crystal & symmetry & theory & E$_{latt}$ [kJ/mol] \\
\hline
AlPNCl5 & P-1 & r2SCAN+D4 & 119.9 \\